transition-state theory on r2SCAN on r2SCAN+rVV10 geometries run on amorphous SiO2 of ordinary density, built by bond switching, one Kr atom (remark: the same calculation in r2SCAN+rVV10 missed its lab check on average over such films; the glass is a bond-switching model; uncertain by an order of magnitude or more; this model of silica is too open, and so too permeable) finished: log10 permeability in mol/(m s Pa) at 25 °C (dilute-gas limit, median of 5 cells) = -45.1, log10 permeability in mol/(m s Pa) at 200 °C (dilute-gas limit, median of 5 cells) = -33.8, log10 permeability in mol/(m s Pa) at 400 °C (dilute-gas limit, median of 5 cells) = -28.1, log10 permeability in mol/(m s Pa) at 900 °C (dilute-gas limit, median of 5 cells) = -22.2
transition-state theory on r2SCAN+rVV10 run on low-k organosilicate glass (SiCOH) with a 2:3 CH3:Si ratio (Si27C18O45H54 supercell), one triplet O2 molecule, at one cell's bottleneck, centred 1.9 Å from the nearest atom of the undisturbed glass, closest contact O to H 2.31 Å (remark: not checked against measurements; the glass is a bond-switching model; the search can miss sites where the gas takes an electron or reacts; the gas only turns or shifts at the saddle; the top is approximate, as no saddle converged; uncertain by an order of magnitude or more; a real film may be far more permeable) finished: log10 of that cell's dilute-gas permeability in mol/(m s Pa) at 25 °C = -16.3, log10 of that cell's dilute-gas permeability in mol/(m s Pa) at 200 °C = -15.6, log10 of that cell's dilute-gas permeability in mol/(m s Pa) at 400 °C = -15.1